Simulation summary

| formula | space group | system | functional | remark | result |
|---|---|---|---|---|---|
| Pt₂S₈Se₂Sn₃ | P3m1 | P atom occupying a S lattice site (PS) (site 5 of 8), 1 in 24 | r2SCAN+D3(BJ) | - | length of lattice vector a 3.656 Å; cell parameter along the c axis 28.04 Å; doped-site bond distance d_avg, averaged over the 3 nearest neighbours 2.352 Å; ΔV_atom/V_atom -0.903 % |
| alpha-Cu₃O₈V₂ | P1̄ | Ta atom occupying a vanadium lattice site (Ta_V), 1 in 4 | GGA-PBEsol | doubtful | substitution energy E_sub -0.82 eV |
| Fr2As3 | Fmmm | - | LAK | doubtful: it includes the strain energy of another functional's geometry | formation enthalpy -0.49 eV per atom |
| TiPt3Si6 | P3m1 | (11-20) surface, 7.6 Å film | r²SCAN | - | vacuum work function 4.82 eV |
| PSeTi | Immm | - | r2SCAN+SOC | doubtful: it includes the strain energy of another functional's geometry | formation enthalpy -1.06 eV per atom |
| HfPdSi | P2₁/m | neutral Hf vacancy (VHf) (next to 5 Hf, 5 Pd and 5 Si), 36-atom cell | HSE06 | - | density of states within about 0.4 eV of the Fermi energy 0.241 states/eV per atom |
| I₂SSb₂Se | Pm | ultrathin sheet, 3 layers | rVV10 | - | electron effective mass m* 0.24 m_e |
| CoGeZr | Pnma | (001) surface, 10.7 Å film | LDA | - | vacuum work function 3.69 eV |
| Y2AuAg3 | P4mm | - | r²SCAN | - | theoretical band gap 0.00 eV |
| Au₂CuSc₃ | P3̄m1 | - | GGA-PBEsol | - | density of states within about 0.4 eV of the Fermi energy 0.836 states/eV per atom |
| Ir4Cu3O12 | Im-3 | Au substituting for Cu, 1 in 6 | HSE06 | - | substitution energy E_sub 1.59 eV |
| Cd₃Mg₃S₂Te₄ | P1 | - | DD-r2SCANH | - | theoretical widest DOS gap near the Fermi level E_F 2.452 eV; theoretical E_LUMO − E_HOMO 2.452 eV |
| YSeF | P63/mmc | (10-10) surface, 3.5 Å film | r2SCAN+D3(BJ) | - | VBM depth below vacuum 5.86 eV |
| GeLi₂S₄Zn | Pc | In atom occupying a Ge lattice site (InGe), 1 in 4 | r²SCAN | - | length of lattice vector a 6.310 Å; b lattice parameter 6.551 Å; cell parameter along the c axis 10.09 Å; doped-site bond distance d_avg, averaged over the 4 nearest neighbours 2.449 Å; ΔV_atom/V_atom 1.626 % |
| LiBa2Fe2N3 | C2/c | O substituting for N (6-fold site), 1 in 12 | r²SCAN | - | density of states within about 0.4 eV of the Fermi energy 0.307 states/eV per atom; net μ_spin per cell 0.043 μB; maximum spin magnetic moment on a single atom 2.483 μB |
| I₃InSn | C2/m | - | HISS+SOC | - | theoretical lowest direct bandgap 2.126 eV; harmonic mean of the directional hole effective masses 0.488 m_e |